Within r²SCAN, K3Tl3CoO8 (R-3m) is found to have an average electron effective mass of 0.75 m₀.
Within r²SCAN+rVV10, C$_{6}$H$_{8}$MnN$_{8}$O$_{4}$ (Pnnm) is found to have an average electron effective mass of 28.00 m₀.
Within r²SCAN+rVV10, Cs2Rb3CuSb2 (R-3m) is found to have an average electron effective mass of 0.24 m₀.
Within r²SCAN+U, MnGeB$_{2}$O$_{6}$ (R$\bar{3}$) is found to have an average electron effective mass of 0.78 m₀.
Co$_{2}$O$_{5}$As (Pnnm) was studied in r²SCAN+U, where its average electron effective mass equals 1.70 m₀.
PbCu$_{4}$P$_{10}$ (R3m) was studied in r²SCAN, where its average electron effective mass equals 0.25 m₀.
Within r²SCAN+U+rVV10, MnRbBr$_{3}$ (P6$_{3}$cm) is found to have an average electron effective mass of 8.90 m₀.
Within r²SCAN+U+rVV10, C$_{3}$H$_{9}$F$_{6}$N$_{3}$O$_{2}$V$_{2}$ (P222$_{1}$) is found to have an average electron effective mass of 8.10 m₀.
YSF (C2/m) was studied in r²SCAN, where its average electron effective mass equals 0.90 m₀.
C$_{12}$H$_{16}$N$_{2}$NiO$_{8}$ (P$\bar{1}$) was studied in r²SCAN+rVV10, where its average electron effective mass equals 12.00 m₀.
Within r²SCAN, Pd$_{4}$SrO$_{8}$ (R$\bar{3}$m) is found to have an average electron effective mass of 5.40 m₀.
Within r²SCAN+rVV10, C14H10ClN3O3S (P-1) is found to have an average electron effective mass of 7.20 m₀.
Within r²SCAN, KNaGa2H8 (R-3m) is found to have an average electron effective mass of 0.45 m₀.
Within r²SCAN+rVV10, PbTlSbBr$_{6}$ (P$\bar{3}$1c) is found to have an average electron effective mass of 0.60 m₀.
Within r²SCAN, Al$_{2}$GeO$_{5}$ (Cmcm) is found to have an average electron effective mass of 0.47 m₀.
Within r²SCAN, TlSiF$_{5}$ (Imm2) is found to have an average electron effective mass of 0.76 m₀.
Within r²SCAN+rVV10, In$_{2}$CuLiTe$_{4}$ (I$\bar{4}$) is found to have an average electron effective mass of 0.14 m₀.
Within r²SCAN+U, monoclinic TaCeO$_{4}$ is found to have an average electron effective mass of 1.40 m₀.
Within r²SCAN+rVV10, Pm$_{2}$NdCs$_{3}$S$_{6}$ (C2/m) is found to have an average electron effective mass of 0.50 m₀.
Sb$_{2}$Se$_{2}$S (R3m) was studied in r²SCAN+rVV10, where its average electron effective mass equals 0.26 m₀.
C$_{8}$H$_{22}$I$_{6}$N$_{2}$Sn$_{2}$ (C2/c) was studied in r²SCAN+rVV10, where its average electron effective mass equals 1.40 m₀.
Within r²SCAN, CdMgO$_{2}$ (I$\bar{4}$2d) is found to have an average electron effective mass of 0.29 m₀.
Within r²SCAN+rVV10, Li$_{4}$NaI$_{5}$ (I4/mmm) is found to have an average electron effective mass of 0.47 m₀.
C14H18O3 (P21) was studied in r²SCAN+rVV10, where its average electron effective mass equals 10.00 m₀.
Within r²SCAN, Y2(SeO4)3 (R-3c) is found to have an average electron effective mass of 0.73 m₀.
Within r²SCAN, Hf$_{2}$Li$_{6}$O$_{7}$ (C2/c) is found to have an average electron effective mass of 0.93 m₀.
Ca(OH)I·4H$_{2}$O (P$\bar{1}$) was studied in r²SCAN+rVV10, where its average electron effective mass equals 0.40 m₀.
CrAl$_{2}$Li$_{3}$O$_{6}$ (C2/m) was studied in r²SCAN+U, where its average electron effective mass equals 16.00 m₀.
CaNiCoO$_{9}$P$_{2}$ (Pm) was studied in r²SCAN+U, where its average electron effective mass equals 4.10 m₀.
Within r²SCAN+rVV10, LiGa(BO$_{3}$)(OH)·H$_{2}$O (Cc) is found to have an average electron effective mass of 0.56 m₀.
AcTeBr (Pnma) was studied in r²SCAN+rVV10, where its average electron effective mass equals 0.45 m₀.
Within r²SCAN+rVV10, HgLiRbSe$_{2}$ (I$\bar{4}$m2) is found to have an average electron effective mass of 0.18 m₀.